compound & case & functional & remark & result \\
\hline
the gas-phase ligand exchange Ir(MeCp)(chd) + Al(CH3)3 → Ir(CH3)(chd) + Al(MeCp)(CH3)2 & chd: 1,3-cyclohexadiene & transition-state theory with Eckart tunneling on r2SCAN-D4//ωB97X-D3(BJ) & not checked against measurements; in ωB97M-V at 300 °C it's limited by the products' separation, so only an upper bound & log10 of the rate constant in cm³ molecule⁻¹ s⁻¹ (100 °C, high-pressure limit) -31.3; log10 of the rate constant in cm³ molecule⁻¹ s⁻¹ (200 °C, high-pressure limit) -26.5; log10 of the rate constant in cm³ molecule⁻¹ s⁻¹ (300 °C, high-pressure limit) -23.5; log10 of the rate constant in cm³ molecule⁻¹ s⁻¹ (400 °C, high-pressure limit) -21.9 \\
exchange reaction TaI$_{5}$(g) + SiH$_{2}$Cl$_{2}$(g) → TaClI$_{4}$(g) + SiH$_{2}$ClI(g) & - & transition-state theory with Eckart tunneling on PBE0-D3(BJ)//ωB97X-D3(BJ) & not checked against measurements & log10 of the rate constant in cm³ molecule⁻¹ s⁻¹ (100 °C, high-pressure limit) -23.9; log10 of the rate constant in cm³ molecule⁻¹ s⁻¹ (200 °C, high-pressure limit) -22.1; log10 of the rate constant in cm³ molecule⁻¹ s⁻¹ (300 °C, high-pressure limit) -20.9; log10 of the rate constant in cm³ molecule⁻¹ s⁻¹ (400 °C, high-pressure limit) -20.0 \\
exchange reaction SiCl$_{4}$(g) + Al(CH$_{3}$)$_{3}$(g) → SiCl$_{3}$CH$_{3}$(g) + Al(CH$_{3}$)$_{2}$Cl(g) & - & transition-state theory with Eckart tunneling on ωB97M-V//ωB97X-D3(BJ) & not checked against measurements & log10 of the rate constant in cm³ molecule⁻¹ s⁻¹ (100 °C, high-pressure limit) -25.8; log10 of the rate constant in cm³ molecule⁻¹ s⁻¹ (200 °C, high-pressure limit) -23.5; log10 of the rate constant in cm³ molecule⁻¹ s⁻¹ (300 °C, high-pressure limit) -21.9; log10 of the rate constant in cm³ molecule⁻¹ s⁻¹ (400 °C, high-pressure limit) -20.8 \\
the gas-phase protolysis AlCl3 + HCOOH → Al(HCOO)Cl2 + HCl & - & transition-state theory with Eckart tunneling on CCSD(T)//ωB97X-D3(BJ) & the same calculation in ωB97M-V missed its lab check on rates; overstated, as the saddle lies below the reactants & log10 of the rate constant in cm³ molecule⁻¹ s⁻¹ (100 °C, high-pressure limit) -10.7; log10 of the rate constant in cm³ molecule⁻¹ s⁻¹ (200 °C, high-pressure limit) -11.3; log10 of the rate constant in cm³ molecule⁻¹ s⁻¹ (300 °C, high-pressure limit) -11.7; log10 of the rate constant in cm³ molecule⁻¹ s⁻¹ (400 °C, high-pressure limit) -11.9 \\
gas-phase reaction MoO2Br2 + HOSiH2OSiH2OH → MoO2(OSiH2OSiH2OH)Br + HBr & second reactant: a molecular model of a pair of neighbouring silanols; surface modeled: silica & transition-state theory with Eckart tunneling on PBE0-D3(BJ)//ωB97X-D3(BJ) & not checked against measurements; a proton relay through the neighboring OH wasn't searched, and can be far lower; another of the model's groups binds in the highest saddle, which may lie too low & log10 of the rate constant in cm³ molecule⁻¹ s⁻¹ (100 °C, high-pressure limit) -17.6; log10 of the rate constant in cm³ molecule⁻¹ s⁻¹ (200 °C, high-pressure limit) -17.4; log10 of the rate constant in cm³ molecule⁻¹ s⁻¹ (300 °C, high-pressure limit) -17.3; log10 of the rate constant in cm³ molecule⁻¹ s⁻¹ (400 °C, high-pressure limit) -17.1 \\
the gas-phase protolysis RuCp2 + CH3OH → Ru(CH3O)Cp + CpH & - & transition-state theory with Eckart tunneling on PW6B95-D3(BJ)//ωB97X-D3(BJ) & the same calculation in ωB97M-V missed its lab check on rates & log10 of the rate constant in cm³ molecule⁻¹ s⁻¹ (100 °C, high-pressure limit) -42.6; log10 of the rate constant in cm³ molecule⁻¹ s⁻¹ (200 °C, high-pressure limit) -36.3; log10 of the rate constant in cm³ molecule⁻¹ s⁻¹ (300 °C, high-pressure limit) -32.2; log10 of the rate constant in cm³ molecule⁻¹ s⁻¹ (400 °C, high-pressure limit) -29.4 \\
gas-phase oxidative addition Ir(EtCp) + H2O → IrH(EtCp)(OH) & - & transition-state theory with Eckart tunneling on PBE0-D3(BJ)//ωB97X-D3(BJ) & the same calculation in ωB97M-V missed its lab check on rates; needs a change of spin, so may be far slower; overstated, as the saddle lies below the reactants; may be far slower at low pressure; strong spin-orbit coupling is left out & log10 of the rate constant in cm³ molecule⁻¹ s⁻¹ (100 °C, singlet path, high-pressure limit) -9.3; log10 of the rate constant in cm³ molecule⁻¹ s⁻¹ (200 °C, singlet path, high-pressure limit) -9.2; log10 of the rate constant in cm³ molecule⁻¹ s⁻¹ (300 °C, singlet path, high-pressure limit) -9.5; log10 of the rate constant in cm³ molecule⁻¹ s⁻¹ (400 °C, singlet path, high-pressure limit) -9.9 \\
gas-phase reaction Al(CH3)3 + Si(NH2)4 → Al(CH3)2(NH2) + Si(CH3)(NH2)3 & second reactant: a molecular model of an amino group; surface modeled: silicon nitride & transition-state theory with Eckart tunneling on r2SCAN-D4//ωB97X-D3(BJ) & not checked against measurements & log10 of the rate constant in cm³ molecule⁻¹ s⁻¹ (100 °C, high-pressure limit) -19.6; log10 of the rate constant in cm³ molecule⁻¹ s⁻¹ (200 °C, high-pressure limit) -18.7; log10 of the rate constant in cm³ molecule⁻¹ s⁻¹ (300 °C, high-pressure limit) -18.2; log10 of the rate constant in cm³ molecule⁻¹ s⁻¹ (400 °C, high-pressure limit) -17.7 \\
the gas-phase abstraction SiH3N(CH3)2 + CH3 → SiH3N(CH2)(CH3) + CH4 & - & transition-state theory with Eckart tunneling on r2SCAN-D4//ωB97X-D3(BJ) & - & log10 of the rate constant in cm³ molecule⁻¹ s⁻¹ (100 °C, high-pressure limit) -15.2; log10 of the rate constant in cm³ molecule⁻¹ s⁻¹ (200 °C, high-pressure limit) -14.8; log10 of the rate constant in cm³ molecule⁻¹ s⁻¹ (300 °C, high-pressure limit) -14.4; log10 of the rate constant in cm³ molecule⁻¹ s⁻¹ (400 °C, high-pressure limit) -14.2 \\
the gas-phase protolysis CrO2Cl2 + HCOOH → CrO2(HCOO)Cl + HCl & - & transition-state theory with Eckart tunneling on PW6B95-D3(BJ)//ωB97X-D3(BJ) & the same calculation in ωB97M-V missed its lab check on rates & log10 of the rate constant in cm³ molecule⁻¹ s⁻¹ (100 °C, high-pressure limit) -24.2; log10 of the rate constant in cm³ molecule⁻¹ s⁻¹ (200 °C, high-pressure limit) -22.2; log10 of the rate constant in cm³ molecule⁻¹ s⁻¹ (300 °C, high-pressure limit) -20.8; log10 of the rate constant in cm³ molecule⁻¹ s⁻¹ (400 °C, high-pressure limit) -19.9 \\
gas-phase protolysis IrCp(CO)2 + HCOOH → Ir(HCOO)(CO)2 + CpH & - & transition-state theory with Eckart tunneling on r2SCAN-D4//ωB97X-D3(BJ) & the same calculation in ωB97M-V missed its lab check on rates; part of the path wasn't followed, so the barrier may be higher & log10 of the rate constant in cm³ molecule⁻¹ s⁻¹ (100 °C, high-pressure limit) -23.4; log10 of the rate constant in cm³ molecule⁻¹ s⁻¹ (200 °C, high-pressure limit) -21.6; log10 of the rate constant in cm³ molecule⁻¹ s⁻¹ (300 °C, high-pressure limit) -20.4; log10 of the rate constant in cm³ molecule⁻¹ s⁻¹ (400 °C, high-pressure limit) -19.6 \\
abstraction ZnCl$_{2}$(g) + CH$_{3}$(g) → ZnCl(g) + CH$_{3}$Cl(g) & - & transition-state theory with Eckart tunneling on PBE0-D3(BJ)//ωB97X-D3(BJ) & - & log10 of the rate constant in cm³ molecule⁻¹ s⁻¹ (100 °C, high-pressure limit) -22.7; log10 of the rate constant in cm³ molecule⁻¹ s⁻¹ (200 °C, high-pressure limit) -20.3; log10 of the rate constant in cm³ molecule⁻¹ s⁻¹ (300 °C, high-pressure limit) -18.7; log10 of the rate constant in cm³ molecule⁻¹ s⁻¹ (400 °C, high-pressure limit) -17.6 \\
abstraction WO$_{2}$Cl$_{2}$(g) + CH$_{3}$(g) → WO$_{2}$Cl(g) + CH$_{3}$Cl(g) & - & transition-state theory with Eckart tunneling on PBE0-D3(BJ)//ωB97X-D3(BJ) & not checked against measurements; strong spin-orbit coupling is left out & log10 of the rate constant in cm³ molecule⁻¹ s⁻¹ (100 °C, high-pressure limit) -21.4; log10 of the rate constant in cm³ molecule⁻¹ s⁻¹ (200 °C, high-pressure limit) -18.8; log10 of the rate constant in cm³ molecule⁻¹ s⁻¹ (300 °C, high-pressure limit) -17.4; log10 of the rate constant in cm³ molecule⁻¹ s⁻¹ (400 °C, high-pressure limit) -16.6 \\
exchange reaction VOCl$_{3}$(g) + AlH$_{3}$(g) → VH(O)Cl$_{2}$(g) + AlH$_{2}$Cl(g) & - & transition-state theory with Eckart tunneling on ωB97M-V//ωB97X-D3(BJ) & not checked against measurements; in ωB97M-V at 300 °C it's limited by collisions, so only an upper bound; overstated, as the saddle lies below the reactants; the pair may be trapped as a complex & log10 of the rate constant in cm³ molecule⁻¹ s⁻¹ (100 °C, high-pressure limit) -9.4; log10 of the rate constant in cm³ molecule⁻¹ s⁻¹ (200 °C, high-pressure limit) -9.3; log10 of the rate constant in cm³ molecule⁻¹ s⁻¹ (300 °C, high-pressure limit) -9.5; log10 of the rate constant in cm³ molecule⁻¹ s⁻¹ (400 °C, high-pressure limit) -9.8 \\
gas-phase ligand-exchange reaction of MoO$_{2}$I$_{2}$ with SiH$_{3}$N(CH$_{3}$)$_{2}$ to form MoO$_{2}$(N(CH$_{3}$)$_{2}$)I and SiH$_{3}$I & - & transition-state theory with Eckart tunneling on ωB97M-V//ωB97X-D3(BJ) & not checked against measurements & log10 of the rate constant in cm³ molecule⁻¹ s⁻¹ (100 °C, high-pressure limit) -21.8; log10 of the rate constant in cm³ molecule⁻¹ s⁻¹ (200 °C, high-pressure limit) -20.6; log10 of the rate constant in cm³ molecule⁻¹ s⁻¹ (300 °C, high-pressure limit) -19.8; log10 of the rate constant in cm³ molecule⁻¹ s⁻¹ (400 °C, high-pressure limit) -19.2 \\
gas-phase reaction HCl + Si(NH2)3 → H + SiCl(NH2)3 & second reactant: a molecular model of a K centre, which is a threefold Si with an unpaired electron; surface modeled: silicon nitride & transition-state theory with Eckart tunneling on CCSD(T)//ωB97X-D3(BJ) & not checked against measurements & log10 of the rate constant in cm³ molecule⁻¹ s⁻¹ (100 °C, high-pressure limit) -19.0; log10 of the rate constant in cm³ molecule⁻¹ s⁻¹ (200 °C, high-pressure limit) -17.7; log10 of the rate constant in cm³ molecule⁻¹ s⁻¹ (300 °C, high-pressure limit) -16.8; log10 of the rate constant in cm³ molecule⁻¹ s⁻¹ (400 °C, high-pressure limit) -16.2 \\
exchange reaction MoO$_{2}$F$_{2}$(g) + Si$_{2}$H$_{6}$(g) → MoH(O)$_{2}$F(g) + SiH$_{3}$SiH$_{2}$F(g) & - & transition-state theory with Eckart tunneling on ωB97M-V//ωB97X-D3(BJ) & not checked against measurements & log10 of the rate constant in cm³ molecule⁻¹ s⁻¹ (100 °C, high-pressure limit) -24.0; log10 of the rate constant in cm³ molecule⁻¹ s⁻¹ (200 °C, high-pressure limit) -21.9; log10 of the rate constant in cm³ molecule⁻¹ s⁻¹ (300 °C, high-pressure limit) -20.6; log10 of the rate constant in cm³ molecule⁻¹ s⁻¹ (400 °C, high-pressure limit) -19.6 \\
gas-phase reaction HfI4 + Si(NH2)4 → Hf(NHSi(NH2)3)I3 + HI & second reactant: a molecular model of an amino group; surface modeled: silicon nitride & transition-state theory with Eckart tunneling on PW6B95-D3(BJ)//ωB97X-D3(BJ) & not checked against measurements; the pair has a much lower bound form, so the molecule may stay on the site instead; another of the model's groups binds in the highest saddle, which may lie too low; overstated, as the saddle lies below the reactants; the pair may be trapped as a complex & log10 of the rate constant in cm³ molecule⁻¹ s⁻¹ (100 °C, high-pressure limit) -12.4; log10 of the rate constant in cm³ molecule⁻¹ s⁻¹ (200 °C, high-pressure limit) -13.0; log10 of the rate constant in cm³ molecule⁻¹ s⁻¹ (300 °C, high-pressure limit) -13.3; log10 of the rate constant in cm³ molecule⁻¹ s⁻¹ (400 °C, high-pressure limit) -13.5 \\
gas-phase reaction HfCp2Cl2 + SiH(OSiH3)3 → Hf(Si(OSiH3)3)Cp2Cl + HCl & second reactant: a molecular model of a hydride; surface modeled: silica & transition-state theory with Eckart tunneling on PBE0-D3(BJ)//ωB97X-D3(BJ) & not checked against measurements & log10 of the rate constant in cm³ molecule⁻¹ s⁻¹ (100 °C, high-pressure limit) -41.8; log10 of the rate constant in cm³ molecule⁻¹ s⁻¹ (200 °C, high-pressure limit) -36.5; log10 of the rate constant in cm³ molecule⁻¹ s⁻¹ (300 °C, high-pressure limit) -33.0; log10 of the rate constant in cm³ molecule⁻¹ s⁻¹ (400 °C, high-pressure limit) -30.5 \\
gas-phase reaction SiCl3(CH2CH2CH3) + Si(OH)(CH3)(OSiH3)2 → Si(CH3)(OSiH3)2(OSiCl2(CH2CH2CH3)) + HCl & second reactant: a molecular model of a silanol beside a methyl; surface modeled: a low-k organosilicate & transition-state theory with Eckart tunneling on r2SCAN-D4//ωB97X-D3(BJ) & not checked against measurements; part of the path wasn't followed, so the barrier may be higher & log10 of the rate constant in cm³ molecule⁻¹ s⁻¹ (100 °C, high-pressure limit) -24.6; log10 of the rate constant in cm³ molecule⁻¹ s⁻¹ (200 °C, high-pressure limit) -23.1; log10 of the rate constant in cm³ molecule⁻¹ s⁻¹ (300 °C, high-pressure limit) -22.2; log10 of the rate constant in cm³ molecule⁻¹ s⁻¹ (400 °C, high-pressure limit) -21.5 \\
the gas-phase abstraction ZrF4 + H → ZrF3 + HF & - & transition-state theory with Eckart tunneling on CCSD(T)//ωB97X-D3(BJ) & not checked against measurements; its basis overbinds saddles with such heavy atoms, so the barrier is probably too low & log10 of the rate constant in cm³ molecule⁻¹ s⁻¹ (100 °C, high-pressure limit) -23.7; log10 of the rate constant in cm³ molecule⁻¹ s⁻¹ (200 °C, high-pressure limit) -20.8; log10 of the rate constant in cm³ molecule⁻¹ s⁻¹ (300 °C, high-pressure limit) -18.9; log10 of the rate constant in cm³ molecule⁻¹ s⁻¹ (400 °C, high-pressure limit) -17.5 \\
addition reaction MoOCl$_{3}$ + NH$_{3}$ → Mo(NH$_{2}$)(OH)Cl$_{3}$ in the gas phase & - & transition-state theory with Eckart tunneling on CCSD(T)//ωB97X-D3(BJ) & not checked against measurements; may be far slower at low pressure; the pair may be trapped as a complex; its basis overbinds saddles with such heavy atoms, so the barrier is probably too low & log10 of the rate constant in cm³ molecule⁻¹ s⁻¹ (100 °C, high-pressure limit) -29.2; log10 of the rate constant in cm³ molecule⁻¹ s⁻¹ (200 °C, high-pressure limit) -26.2; log10 of the rate constant in cm³ molecule⁻¹ s⁻¹ (300 °C, high-pressure limit) -24.1; log10 of the rate constant in cm³ molecule⁻¹ s⁻¹ (400 °C, high-pressure limit) -22.6 \\
the gas-phase protolysis Ir(acac)(CO)2 + HI → IrI(CO)2 + Hacac & Hacac: acetylacetone (enol), acac: acetylacetonate & transition-state theory with Eckart tunneling on PBE0-D3(BJ)//ωB97X-D3(BJ) & the same calculation in ωB97M-V missed its lab check on rates & log10 of the rate constant in cm³ molecule⁻¹ s⁻¹ (100 °C, high-pressure limit) -20.5; log10 of the rate constant in cm³ molecule⁻¹ s⁻¹ (200 °C, high-pressure limit) -19.0; log10 of the rate constant in cm³ molecule⁻¹ s⁻¹ (300 °C, high-pressure limit) -18.0; log10 of the rate constant in cm³ molecule⁻¹ s⁻¹ (400 °C, high-pressure limit) -17.3 \\
gas-phase reaction Si(OCH3)3(CH2CH2CH3) + Si(OH)3(Si(OH)3) → Si(OCH3)2(Si(OH)3)(CH2CH2CH3) + Si(OH)3(OCH3) & second reactant: a molecular model of an oxygen vacancy, which is an Si-Si bond; surface modeled: silica & transition-state theory with Eckart tunneling on PBE0-D3(BJ)//ωB97X-D3(BJ) & not checked against measurements & log10 of the rate constant in cm³ molecule⁻¹ s⁻¹ (100 °C, high-pressure limit) -36.3; log10 of the rate constant in cm³ molecule⁻¹ s⁻¹ (200 °C, high-pressure limit) -32.5; log10 of the rate constant in cm³ molecule⁻¹ s⁻¹ (300 °C, high-pressure limit) -30.1; log10 of the rate constant in cm³ molecule⁻¹ s⁻¹ (400 °C, high-pressure limit) -28.3 \\